Task: estimate the PBEsol ΔSCF on r²SCAN+rVV10 geometries result for a surface W atom (bonded to H and 10 W; level with the adsorbate-free surface's top heavy atom; one of 2 alike) beside reacted BuSH (split into C4H9S (on W) and H (on W)) on adsorbate-free W(110) (coverage 0.88 per nm²) (remark: its lab check passed, but had no case like this; other products may be lower).
Answer: W 4f7/2 core-level binding energy relative to EF (calibrated against one experimental peak) 31.19 eV and ΔBE(W 4f7/2) vs. the substrate peak -0.20 eV